First-principles data

AgHg₂FeTe₄ (I4̄2m) was studied in HSE06, where its calculated least direct gap equals 0.85 eV.
Te₂S₅ (C2) was studied in r²SCAN+rVV10, where its calculated least direct gap equals 1.91 eV.
Cs2Ag2ZnAs2 (C2/m) was studied in HSE06, where its calculated least direct gap equals 2.45 eV.
Within r²SCAN+rVV10, La2WO5(O2) (P212121) is found to have a calculated least direct gap of 2.54 eV.